DFT results

We ran DFT (r2SCAN) on ordered NiSe0.5S0.5 [R3m, #160] and found that its max. atomic moment is 0.63 μ_B, its net magnetization is 0.01 T, its unsigned degree of spin polarisation at EF is 9 % and its lowest energy among non-FM spin configurations, referenced to FM is -8 meV per magnetic atom.
We ran DFT (r2SCAN) on the Pt-Cu-Zn compound Pt2CuZn [P4/mmm, #123] and found that its ρ is 15.61 g/cm³, its energy relative to competing phases is 0 meV atom⁻¹, its E_coh is 4.58 eV atom⁻¹ and its electronic density of states at the Fermi level N(EF) is 0.35 per eV per atom.
When ScAl3C3 (scandium aluminum carbide) [P63/mmc, #194] is calculated with r2SCAN+rVV10, the incompressibility is 179 GPa.
When the Co-Ni-Pt compound CoNiPt [Imm2, #44] is calculated with DFT (r2SCAN), the cell volume per atom is 12.4 Å3/atom.
When ordered Ge0.05Si0.95C [Pm, #6] is calculated with r2SCAN+rVV10, the ρ is 3.38 g/cm³ and the energy relative to competing phases is 23 meV atom⁻¹.
We ran derived from HSE06, and from the study of doping limits (r2SCAN, against HSE06's band edges) on ordered Cd0.25Zn0.75O [P3m1, #156] and found that its energy difference between the n-type and p-type doping limits is 3.18 eV.
When CuVMoO5(TeO3) [P21/c, #14] is calculated with hybrid DFT (HSE06), the calculated Eg^dir is 2.40 eV.
We ran r2SCAN+rVV10 on Hg3Mo8Se16 [P-3m1] and found that its calculated bandgap is 1.06 eV.
We ran DFT (r2SCAN) on CsZr3CoP2Se2 [P3m1, #156] and found that its cell volume per atom is 21.2 Å3/atom.
When Cs2InCr2HfSe8 [C2/m] is calculated with DFT (r2SCAN), the ρ is 4.99 g/cm³, the energy relative to competing phases is 63 meV atom⁻¹, the E_coh is 3.77 eV atom⁻¹ and the electronic density of states at the Fermi level N(EF) is 0.36 per eV per atom.
We ran hybrid DFT (HSE06) on ordered GeSe0.5S0.5 [R3m, #160] and found that its ΔHf is -0.16 eV atom⁻¹.
We ran DFT (r2SCAN) on Mg15Te4Se11 [P-3m1, #164] and found that its incompressibility is 61 GPa.
When the (110) surface of half-Heusler MnIrSb is calculated with DFT (r2SCAN), the vacuum work function is 4.49 eV.
When Nb2Ga2GeSi [Pm] is calculated with DFT (r2SCAN), the ρ is 7.44 g/cm³, the energy relative to competing phases is 6 meV atom⁻¹, the E_coh is 4.94 eV atom⁻¹ and the electronic density of states at the Fermi level N(EF) is 0.22 per eV per atom.
We ran hybrid DFT (HSE06) on Tm3CuGeS7 [P63, #173] (remark: 4f levels left out) and found that its calculated bandgap is 2.70 eV.
When K2Y3BO4N2 [R-3m, #166] is calculated with DFT (r2SCAN), the cell volume per atom is 15.4 Å3/atom.